DFT results

Na5BiO5 in C2/m, monoclinic; Boltzmann equation in r2SCAN; share of the lattice thermal conductivity that is tunnelling between modes at 300 K by the Boltzmann equation in r2SCAN 6.71 %; ratio of the lattice thermal conductivity in r2SCAN at 300 K in the best direction to that in the worst 1.84; lattice thermal conductivity in r2SCAN at 300 K in the worst direction 3.74 W/(m K); mean width of the phonons, as a share of their frequency, in r2SCAN at 300 K 2.3 %; mean lattice thermal conductivity at 300 K by the Boltzmann equation in r2SCAN 5.14 W/(m K)
Sr2La2MgZr3O12 in P1, triclinic; Boltzmann equation in r2SCAN; share of the lattice thermal conductivity that is tunnelling between modes at 300 K by the Boltzmann equation in r2SCAN 18.86 %; ratio of the best direction's lattice thermal conductivity to the worst's at 300 K by the Boltzmann equation in r2SCAN 1.19; lattice thermal conductivity in its worst direction at 300 K by the Boltzmann equation in r2SCAN 2.73 W/(m K); mean width of the phonons, as a share of their frequency, at 300 K by the Boltzmann equation in r2SCAN 3.06 %; mean lattice thermal conductivity in r2SCAN at 300 K 3.04 W/(m K)
Mg2PN3 in Cmc21; Boltzmann equation in r2SCAN+rVV10; share of the lattice thermal conductivity that is tunnelling between modes at 300 K by the Boltzmann equation in r2SCAN 1.41 %; ratio of the best direction's lattice thermal conductivity to the worst's at 300 K by the Boltzmann equation in r2SCAN 1.41; lattice thermal conductivity in its worst direction at 300 K by the Boltzmann equation in r2SCAN 22.89 W/(m K); mean width of the phonons, as a share of their frequency, at 300 K by the Boltzmann equation in r2SCAN 0.90 %; mean lattice thermal conductivity at 300 K by the Boltzmann equation in r2SCAN 28.15 W/(m K)
B6P in R-3m; Boltzmann equation in r2SCAN; share of the lattice thermal conductivity that is tunnelling between modes at 300 K by the Boltzmann equation in r2SCAN 0.12 %; ratio of the best direction's lattice thermal conductivity to the worst's at 300 K by the Boltzmann equation in r2SCAN 1.11; lattice thermal conductivity in its worst direction at 300 K by the Boltzmann equation in r2SCAN 188.66 W/(m K); mean width of the phonons, as a share of their frequency, at 300 K by the Boltzmann equation in r2SCAN 0.14 %; mean lattice thermal conductivity in r2SCAN at 300 K 202.42 W/(m K); vs experiment: thermal conductivity 0.38 W/(cm K) (polycrystal, 298 K, impure oligocrystalline sample)
LiNbO3-type ZnSnO3 in R3c; Boltzmann equation in r2SCAN; share of the lattice thermal conductivity that is tunnelling between modes at 300 K by the Boltzmann equation in r2SCAN 5.13 %; ratio of the best direction's lattice thermal conductivity to the worst's at 300 K by the Boltzmann equation in r2SCAN 1.15; lattice thermal conductivity in its worst direction at 300 K by the Boltzmann equation in r2SCAN 7.63 W/(m K); mean width of the phonons, as a share of their frequency, at 300 K by the Boltzmann equation in r2SCAN 2.31 %; mean lattice thermal conductivity at 300 K by the Boltzmann equation in r2SCAN 8.00 W/(m K); mean lattice thermal conductivity in r2SCAN at 300 K in grains of 20 nm 3.18 W/(m K)
PdTeIBr in P-1, triclinic; Boltzmann equation in r2SCAN+rVV10; share of the lattice thermal conductivity that is tunnelling between modes at 300 K by the Boltzmann equation in r2SCAN 6.00 %; ratio of the best direction's lattice thermal conductivity to the worst's at 300 K by the Boltzmann equation in r2SCAN 3.49; lattice thermal conductivity in r2SCAN with dispersion forces at 300 K in the worst direction 0.62 W/(m K); mean width of the phonons, as a share of their frequency, in r2SCAN with dispersion forces at 300 K 2.1 %; mean lattice thermal conductivity at 300 K by the Boltzmann equation in r2SCAN 1.43 W/(m K)
In2AlP3 in I-4m2, tetragonal; Boltzmann equation in r2SCAN; share of the lattice thermal conductivity that is tunnelling between modes at 300 K by the Boltzmann equation in r2SCAN 0.24 %; ratio of the best direction's lattice thermal conductivity to the worst's at 300 K by the Boltzmann equation in r2SCAN 1.45; lattice thermal conductivity in its worst direction at 300 K by the Boltzmann equation in r2SCAN 26.49 W/(m K); mean width of the phonons, as a share of their frequency, at 300 K by the Boltzmann equation in r2SCAN 0.48 %; mean lattice thermal conductivity in r2SCAN at 300 K 34.37 W/(m K)
Ga3AlN4 in Pm, monoclinic; Boltzmann equation in r2SCAN; share of the lattice thermal conductivity that is tunnelling between modes at 300 K by the Boltzmann equation in r2SCAN 0.00 %; ratio of the best direction's lattice thermal conductivity to the worst's at 300 K by the Boltzmann equation in r2SCAN 1.30; lattice thermal conductivity in its worst direction at 300 K by the Boltzmann equation in r2SCAN 126.41 W/(m K); mean width of the phonons, as a share of their frequency, at 300 K by the Boltzmann equation in r2SCAN 0.30 %; mean lattice thermal conductivity in r2SCAN at 300 K 141.22 W/(m K)
Cd2As3I in C2/c; Boltzmann equation in r2SCAN; share of the lattice thermal conductivity that is tunnelling between modes at 300 K by the Boltzmann equation in r2SCAN 6.54 %; ratio of the best direction's lattice thermal conductivity to the worst's at 300 K by the Boltzmann equation in r2SCAN 1.40; lattice thermal conductivity in its worst direction at 300 K by the Boltzmann equation in r2SCAN 1.27 W/(m K); mean width of the phonons, as a share of their frequency, at 300 K by the Boltzmann equation in r2SCAN 2.39 %; mean lattice thermal conductivity in r2SCAN at 300 K 1.51 W/(m K)
hexagonal YGaO3 in P6_3cm, hexagonal; Boltzmann equation in r2SCAN; share of the lattice thermal conductivity that is tunnelling between modes at 300 K by the Boltzmann equation in r2SCAN 7.00 %; ratio of the best direction's lattice thermal conductivity to the worst's at 300 K by the Boltzmann equation in r2SCAN 1.54; lattice thermal conductivity in its worst direction at 300 K by the Boltzmann equation in r2SCAN 9.53 W/(m K); mean width of the phonons, as a share of their frequency, at 300 K by the Boltzmann equation in r2SCAN 2.80 %; mean lattice thermal conductivity at 300 K by the Boltzmann equation in r2SCAN 11.24 W/(m K); mean lattice thermal conductivity in r2SCAN at 300 K in grains of 20 nm 3.31 W/(m K)
tetragonal zirconium dioxide; Boltzmann equation in r2SCAN; share of the lattice thermal conductivity that is tunnelling between modes at 300 K by the Boltzmann equation in r2SCAN 8.57 %; ratio of the best direction's lattice thermal conductivity to the worst's at 300 K by the Boltzmann equation in r2SCAN 1.38; lattice thermal conductivity in its worst direction at 300 K by the Boltzmann equation in r2SCAN 4.41 W/(m K); mean width of the phonons, as a share of their frequency, in r2SCAN at 300 K 5.1 %; mean lattice thermal conductivity in r2SCAN at 300 K 5.53 W/(m K); vs experiment: thermal conductivity 2.3 W/(m K) (TZP ceramic)
BeZnSi2As4 in I-4, tetragonal; Boltzmann equation in r2SCAN; share of the lattice thermal conductivity that is tunnelling between modes at 300 K by the Boltzmann equation in r2SCAN 0.00 %; ratio of the best direction's lattice thermal conductivity to the worst's at 300 K by the Boltzmann equation in r2SCAN 1.11; lattice thermal conductivity in its worst direction at 300 K by the Boltzmann equation in r2SCAN 36.37 W/(m K); mean width of the phonons, as a share of their frequency, at 300 K by the Boltzmann equation in r2SCAN 0.40 %; mean lattice thermal conductivity at 300 K by the Boltzmann equation in r2SCAN 39.13 W/(m K)
Ga2SnO4F2 in Pnma; Boltzmann equation in r2SCAN; share of the lattice thermal conductivity that is tunnelling between modes at 300 K by the Boltzmann equation in r2SCAN 8.04 %; ratio of the best direction's lattice thermal conductivity to the worst's at 300 K by the Boltzmann equation in r2SCAN 1.20; lattice thermal conductivity in its worst direction at 300 K by the Boltzmann equation in r2SCAN 5.48 W/(m K); mean width of the phonons, as a share of their frequency, at 300 K by the Boltzmann equation in r2SCAN 1.70 %; mean lattice thermal conductivity in r2SCAN at 300 K 5.88 W/(m K)
Ca5Ge3O11 in P-1, triclinic; Boltzmann equation in r2SCAN; share of the lattice thermal conductivity that is tunnelling between modes at 300 K by the Boltzmann equation in r2SCAN 33.27 %; ratio of the lattice thermal conductivity in r2SCAN at 300 K in the best direction to that in the worst 1.51; lattice thermal conductivity in r2SCAN at 300 K in the worst direction 1.55 W/(m K); mean width of the phonons, as a share of their frequency, in r2SCAN at 300 K 3.1 %; mean lattice thermal conductivity at 300 K by the Boltzmann equation in r2SCAN 2.03 W/(m K)
SrInAlTe4 in P4/nbm, tetragonal; Boltzmann equation in r2SCAN; share of the lattice thermal conductivity that is tunnelling between modes at 300 K by the Boltzmann equation in r2SCAN 5.37 %; ratio of the best direction's lattice thermal conductivity to the worst's at 300 K by the Boltzmann equation in r2SCAN 2.01; lattice thermal conductivity in its worst direction at 300 K by the Boltzmann equation in r2SCAN 1.15 W/(m K); mean width of the phonons, as a share of their frequency, at 300 K by the Boltzmann equation in r2SCAN 1.66 %; mean lattice thermal conductivity in r2SCAN at 300 K 1.53 W/(m K)
lithium orthotitanate in Cmcm, orthorhombic; Boltzmann equation in r2SCAN; share of the lattice thermal conductivity that is tunnelling between modes at 300 K by the Boltzmann equation in r2SCAN 7.13 %; ratio of the best direction's lattice thermal conductivity to the worst's at 300 K by the Boltzmann equation in r2SCAN 1.46; lattice thermal conductivity in its worst direction at 300 K by the Boltzmann equation in r2SCAN 8.31 W/(m K); mean width of the phonons, as a share of their frequency, at 300 K by the Boltzmann equation in r2SCAN 2.09 %; mean lattice thermal conductivity in r2SCAN at 300 K 10.03 W/(m K)